{"formula": "Pd8AuIn2", "sg": "C2/m", "case": "(110) surface, 7.7 Å film", "xc": "r²SCAN+SOC", "electronic density of states near the Fermi level (within about 0.2 eV) [states/eV per atom]": 0.528}